Within an optimally tuned hybrid (PBE-based, with a spin-orbit correction), BTON (Pmc2₁) is found to have an offset of the lowest direct gap above the band gap, calculated with the optimally tuned hybrid of 0.00 eV.
hexagonal diyttrium dioxide sulfide (P3̄m1) was studied in an optimally tuned hybrid (PBE-based, with a spin-orbit correction), where its offset of the lowest direct gap above the band gap, calculated with the optimally tuned hybrid equals 0.22 eV.
Within an optimally tuned hybrid (PBE-based, with a spin-orbit correction), cubic perovskite CsCaCl3 (Pm-3m) is found to have an offset of the lowest direct gap above the band gap, calculated with the optimally tuned hybrid of 0.18 eV.
Sc₂Hf₅O₁₃ (P1) was studied in an optimally tuned hybrid (PBE-based, with a spin-orbit correction), where its offset of the lowest direct gap above the band gap, calculated with the optimally tuned hybrid equals 0.12 eV.